Simulation summary

W₂₃Sn₃Bi₃ [No. 99]; r2SCAN+rVV10; crystal density: 15.89 g/cm³; cohesive energy: 7.20 eV atom⁻¹; total DOS at the Fermi energy: 0.436 per eV per atom
Sr2LaIn5As6 [P3m1], (11-20) surface; r2SCAN meta-GGA; NH₃ adsorption energy ΔE_ads in the molecular state from r2SCAN: -1.08 eV
AlSi₄C₄N [No. 31]; GW (G₀W₀@r2SCAN); calculated VBM–CBM gap: 2.68 eV
AgMg₂GaSe₄ [No. 31]; r2SCAN+rVV10; crystal density: 4.44 g/cm³; ΔE vs. competing phases: 18 meV atom⁻¹; cohesive energy: 3.56 eV atom⁻¹
LiMo₃O₂N₂ [No. 11]; r2SCAN meta-GGA; ΔE_f: -1.30 eV atom⁻¹
Co₁₅RuAl₁₅B [No. 7]; r2SCAN meta-GGA; maximum magnetic moment on an individual atom: 0.74 μB; saturation magnetization: 0.00 T; spin polarization ratio at the Fermi energy (absolute value): 0.00 %
Li2CdSiSe4 [P-421m]; r2SCAN meta-GGA; fixed-lattice temperature coefficient of the bandgap dE_g/dT around 300 K using r2SCAN phonons: -0.913 meV/K
Sr₂MgSbO₅F (101̄) surface [No. 7]; r2SCAN meta-GGA; surface energy per unit area: 1.15 J m⁻²
Co₂CrGe [No. 225]; r2SCAN meta-GGA; mean atomic volume: 11.5 Å³/atom
Ti4Re3Pd [P4/mmm], (103) surface; r2SCAN meta-GGA; surface energy per unit area: 3.01 J m⁻²
AgCO₂ [No. 14]; HSE06 hybrid DFT; calculated smallest direct band-gap energy E_g,dir: 4.02 eV; calculated band gap including spin-orbit coupling: 3.94 eV
Mg₄Ir₇Ge₆ [No. 229]; r2SCAN meta-GGA; ΔE_f: -0.48 eV atom⁻¹